Simulation summary

pristine Pt(111), reaction C6H17N2Si* + H2O → SiMe2(NMe2)2 + OH* at a full inhibitor layer of bis(dimethylamino)dimethylsilane (bound by SiMe2(NMe2)2 → SiC6H17N2* + ½ H2; 1.2 per nm²), lateral cell area 1.67 nm², under 10 Pa of gas / transition-state theory on optB88-vdW//r2SCAN+rVV10 (remark: r2SCAN+rVV10 missed its lab check on layers' densities and losses) / Arrhenius activation energy of the reaction from the adsorbed state (250 °C): 1.68 eV / log10 of the rate constant of the reaction from the adsorbed state in s⁻¹ (250 °C): -5.1 / log10 of the reverse rate constant in s⁻¹ (250 °C): 3.8 / Arrhenius activation energy of desorption of the gaseous product (250 °C): 1.29 eV / log10 of the rate constant of desorption of the gaseous product in s⁻¹ (250 °C): 8.9 / log10 of the reaction probability per collision (250 °C): -15.2
pristine W(110), reaction HfCp2Cl2 → Hf(C5H5)2Cl* + Cl* (HfCp2Cl2 = dichlorobis(cyclopentadienyl)hafnium) at a full inhibitor layer of butanethiol (bound by BuSH → C4H9S* + ½ H2; 6.1 per nm²), lateral cell area 1.48 nm², under 10 Pa of gas / transition-state theory on optB88-vdW//r2SCAN+rVV10 (remark: not checked against measurements; a structure isn't fully relaxed; a surface atom is drawn up, over an unknown barrier; from a constrained structure, not a true saddle; its electronic state is in doubt; the final products' energy is unknown; with estimated vibrations) / log10 of the net rate per site in s⁻¹, ignoring competing reactions (150 °C): -85.2 / log10 of the net rate per site in s⁻¹, ignoring competing reactions (250 °C): -69.3 / log10 of the net rate per site in s⁻¹, ignoring competing reactions (350 °C): -58.4
amorphous MoO3 with 4.1 OH per nm² (a model of molybdenum's native oxide), carrying the product of O-H* + Ru(tmm)(CO)3 → O-Ru(CO)3(tmm·H)*, reaction Ru(CO)3(tmm·H)* + H2 → RuH(CO)3* + tmm·H2, lateral cell area 1.46 nm², under 10 Pa of gas / transition-state theory on HSE06-D3(BJ)//r2SCAN+rVV10 (remark: not checked against measurements; one patch of a glass that a learned potential made) / Arrhenius activation energy of the reaction from the adsorbed state (250 °C): 1.29 eV / log10 of the rate constant of the reaction from the adsorbed state in s⁻¹ (250 °C): -2.1 / log10 of the reverse rate constant in s⁻¹ (250 °C): -2.0 / Arrhenius activation energy of desorption of the gaseous product (250 °C): 0.84 eV / log10 of the rate constant of desorption of the gaseous product in s⁻¹ (250 °C): 9.1 / log10 of the reaction probability per collision (250 °C): -13.3
pristine Cu(111), bis(cyclopentadienyl)dimethylhafnium adsorbed on a full inhibitor layer of acetylacetone (enol) (bound by Hacac → C5H7O2* + ½ H2; 2.7 per nm²), less one molecule per cell,, lateral cell area 1.48 nm², under 10 Pa of gas / transition-state theory on r2SCAN+rVV10 (remark: not checked against measurements; with estimated vibrations) / log10 of the equilibrium fractional coverage by the intact molecule, ignoring reactions (250 °C): -4.9